Computed values

1. (100) Ta2AsP surface [Imm2], 10.1 Å slab: PBEsol average DOS within approximately ±0.2 eV of the Fermi level 0.448 states/eV per atom
2. PbGeO4 [Cmmm]: SevenNet-0 (machine-learned potential) formation energy per atom -1.16 eV/atom
3. (100) GeSc2SeTe3 surface [Imm2], 8.7 Å slab: BLYP ionisation energy 4.33 eV
4. NiAl [R-3m]: PBEsol c-axis resistivity scaling figure of merit (ρ0λ) 7.271 10⁻¹⁶ Ω m²
5. monoclinic HfO2 [P21/c], (010) surface, 7.7 Å film: HSE06@PBE electron affinity 1.56 eV; vs measured: HfO2 (phase not stated): electron affinity = 2.7 eV
6. MgZnCl4 [P2/m], two-dimensional structure, 1 ML: PBEsol+D3(BJ) me* 1.97 m0
7. BaSrZr2O6 [I-42m]: PBEsol V/N 14.2 Å³/atom
8. TaGa3 [I4/mmm], (100) surface, 9.5 Å film: r2SCAN average DOS within approximately ±0.2 eV of the Fermi level 0.391 states/eV per atom
9. In5GaTe3Se3 [Cm]: vdW-DF-C09 orientationally averaged effective hole mass (harmonic average) 0.117 m0
10. Sc3Al2N5 [R-3m], point defect Zn_Al, 25% Zn-doped: PBEsol (remark: doubtful: the moment doesn't fit the electron count, so bands are partly filled on this k-mesh) total spin moment per cell 0.785 μ_B, maximum site-projected spin moment 0.265 μ_B
11. Bi4Sb2Se6Te3, two-dimensional structure: PBEsol (remark: doubtful: it includes the strain energy of another functional's geometry) formation energy per atom -0.23 eV/atom
12. InTe [P-6m2], two-dimensional structure, 2L: SCAN orientationally averaged effective hole mass (harmonic average) 1.893 m0